rVV10 predicts that a two-dimensional crystal of ZrSnSe₄ in P2₁/m, no. 11 (2-layer stack) has an electron affinity (EA) of 5.47 eV.